Computed values

LaRu$_2$Si$_2$N (No. 139)
functional: DFT (PBEsol)
resistivity–mean free path product in the basal plane: 27.26 10⁻¹⁶ Ω m²
(ρλ)_c: 32.90 10⁻¹⁶ Ω m²
Voigt-Reuss-Hill Poisson ratio ν$_{VRH}$: 0.341
v$_L$ (polycrystal): 6.118 km s⁻¹
v$_t$ (polycrystal): 3.003 km s⁻¹
elastic-constant Debye temperature T$_D$: 400.2 K

CaZn$_2$Ag$_2$ (No. 139)
functional: DFT (PBEsol)
resistivity–mean free path product in the basal plane: 10.63 10⁻¹⁶ Ω m²
(ρλ)_c: 9.611 10⁻¹⁶ Ω m²
Voigt-Reuss-Hill Poisson ratio ν$_{VRH}$: 0.374
v$_L$ (polycrystal): 3.741 km s⁻¹
v$_t$ (polycrystal): 1.680 km s⁻¹
elastic-constant Debye temperature T$_D$: 209.9 K

TiPtCu$_2$ (No. 139)
functional: r2SCAN meta-GGA
resistivity–mean free path product in the basal plane: 7.841 10⁻¹⁶ Ω m²
(ρλ)_c: 26.87 10⁻¹⁶ Ω m²

CaPtP (No. 187)
functional: DFT (PBEsol)
resistivity–mean free path product in the basal plane: 10.08 10⁻¹⁶ Ω m²
(ρλ)_c: 33.45 10⁻¹⁶ Ω m²

CaScTeSe (R3m), on the lattice of CaYTeSe
functional: r2SCAN meta-GGA
resistivity–mean free path product in the basal plane: 17.12 10⁻¹⁶ Ω m²
(ρλ)_c: 35.76 10⁻¹⁶ Ω m²

LaAgNiZn (R3m)
functional: r2SCAN meta-GGA
resistivity–mean free path product in the basal plane: 11.30 10⁻¹⁶ Ω m²
(ρλ)_c: 23.88 10⁻¹⁶ Ω m²

MgMo$_2$Rh$_3$ (No. 123)
functional: DFT (PBEsol)
resistivity–mean free path product in the basal plane: 7.129 10⁻¹⁶ Ω m²
(ρλ)_c: 9.405 10⁻¹⁶ Ω m²
Voigt-Reuss-Hill Poisson ratio ν$_{VRH}$: 0.271
v$_L$ (polycrystal): 5.968 km s⁻¹
v$_t$ (polycrystal): 3.347 km s⁻¹
elastic-constant Debye temperature T$_D$: 455.4 K

Ru2IrSi3 (P4/mmm)
functional: DFT (PBEsol)
resistivity–mean free path product in the basal plane: 10.48 10⁻¹⁶ Ω m²
(ρλ)_c: 14.22 10⁻¹⁶ Ω m²
Voigt-Reuss-Hill Poisson ratio ν$_{VRH}$: 0.393

AgGaTe$_2$ (silver gallium telluride) (No. 166), on the lattice of InGaTe2
functional: r2SCAN meta-GGA
resistivity–mean free path product in the basal plane: 15.25 10⁻¹⁶ Ω m²
(ρλ)_c: 15.51 10⁻¹⁶ Ω m²

Zr$_2$CO (No. 166), at 4 GPa
functional: DFT (PBEsol)
resistivity–mean free path product in the basal plane: 8.727 10⁻¹⁶ Ω m²
(ρλ)_c: 22.25 10⁻¹⁶ Ω m²

SrAu2Al3 (P6/mmm)
functional: DFT (PBEsol)
resistivity–mean free path product in the basal plane: 13.12 10⁻¹⁶ Ω m²
(ρλ)_c: 13.49 10⁻¹⁶ Ω m²
Voigt-Reuss-Hill Poisson ratio ν$_{VRH}$: 0.277
v$_L$ (polycrystal): 4.368 km s⁻¹
v$_t$ (polycrystal): 2.425 km s⁻¹
elastic-constant Debye temperature T$_D$: 298.2 K

CdNi$_2$Ga (No. 123), on the lattice of MgNi2Ga
functional: r2SCAN meta-GGA
resistivity–mean free path product in the basal plane: 7.184 10⁻¹⁶ Ω m²
(ρλ)_c: 8.411 10⁻¹⁶ Ω m²

HfMo$_2$C$_3$ (No. 164)
functional: DFT (PBEsol)
resistivity–mean free path product in the basal plane: 8.798 10⁻¹⁶ Ω m²
(ρλ)_c: 10.98 10⁻¹⁶ Ω m²
Voigt-Reuss-Hill Poisson ratio ν$_{VRH}$: 0.299
v$_L$ (polycrystal): 7.046 km s⁻¹
v$_t$ (polycrystal): 3.773 km s⁻¹
elastic-constant Debye temperature T$_D$: 568.5 K

Zr2MoAg (P4/mmm)
functional: r2SCAN meta-GGA
resistivity–mean free path product in the basal plane: 10.72 10⁻¹⁶ Ω m²
(ρλ)_c: 10.34 10⁻¹⁶ Ω m²

SrCuNiP2 (I-4m2)
functional: DFT (PBEsol)
resistivity–mean free path product in the basal plane: 17.30 10⁻¹⁶ Ω m²
(ρλ)_c: 16.98 10⁻¹⁶ Ω m²
Voigt-Reuss-Hill Poisson ratio ν$_{VRH}$: 0.220
v$_L$ (polycrystal): 5.908 km s⁻¹
v$_t$ (polycrystal): 3.539 km s⁻¹
elastic-constant Debye temperature T$_D$: 469.0 K

NiIn (P6/mmm), on the lattice of CuIn
functional: r2SCAN meta-GGA
resistivity–mean free path product in the basal plane: 39.02 10⁻¹⁶ Ω m²
(ρλ)_c: 6.327 10⁻¹⁶ Ω m²

La3Sb2Se (P-3m1)
functional: DFT (PBEsol)
resistivity–mean free path product in the basal plane: 26.25 10⁻¹⁶ Ω m²
(ρλ)_c: 38.61 10⁻¹⁶ Ω m²
Voigt-Reuss-Hill Poisson ratio ν$_{VRH}$: 0.271
v$_L$ (polycrystal): 4.073 km s⁻¹
v$_t$ (polycrystal): 2.281 km s⁻¹
elastic-constant Debye temperature T$_D$: 239.5 K

Au$_2$AgGa (No. 123)
functional: r2SCAN meta-GGA
resistivity–mean free path product in the basal plane: 8.149 10⁻¹⁶ Ω m²
(ρλ)_c: 9.675 10⁻¹⁶ Ω m²

Zr$_2$PtH$_2$ (No. 139)
functional: DFT (PBEsol)
resistivity–mean free path product in the basal plane: 7.756 10⁻¹⁶ Ω m²
(ρλ)_c: 9.699 10⁻¹⁶ Ω m²
Voigt-Reuss-Hill Poisson ratio ν$_{VRH}$: 0.392
v$_L$ (polycrystal): 4.567 km s⁻¹
v$_t$ (polycrystal): 1.923 km s⁻¹
elastic-constant Debye temperature T$_D$: 277.8 K

ZrNbCO (No. 123)
functional: r2SCAN meta-GGA
resistivity–mean free path product in the basal plane: 6.089 10⁻¹⁶ Ω m²
(ρλ)_c: 14.14 10⁻¹⁶ Ω m²

AuCu (No. 166)
functional: WC
resistivity–mean free path product in the basal plane: 7.819 10⁻¹⁶ Ω m²
(ρλ)_c: 8.449 10⁻¹⁶ Ω m²

Ca$_2$LaLu (No. 99)
functional: r2SCAN meta-GGA
resistivity–mean free path product in the basal plane: 31.83 10⁻¹⁶ Ω m²
(ρλ)_c: 39.77 10⁻¹⁶ Ω m²

InGeTe$_2$ (No. 166), +1.5% biaxial strain in the (0001) plane
functional: DFT (PBEsol)
resistivity–mean free path product in the basal plane: 15.81 10⁻¹⁶ Ω m²
(ρλ)_c: 12.86 10⁻¹⁶ Ω m²
E(ε) − E(0): 2.132 meV per atom
mean in-plane stress σ$_∥$ (positive = tensile): 0.850 GPa

Ba$_2$Al$_3$Si (No. 187)
functional: DFT (PBEsol)
resistivity–mean free path product in the basal plane: 16.02 10⁻¹⁶ Ω m²
(ρλ)_c: 135.1 10⁻¹⁶ Ω m²
Voigt-Reuss-Hill Poisson ratio ν$_{VRH}$: 0.234
v$_L$ (polycrystal): 4.728 km s⁻¹
v$_t$ (polycrystal): 2.787 km s⁻¹
elastic-constant Debye temperature T$_D$: 300.8 K